Simulation summary

Y₆CuAg₅ in Immm, #71 by r2SCAN → worst-axis resistivity scaling figure of merit ρ0 × λ 14.0 ×10⁻¹⁶ Ω m²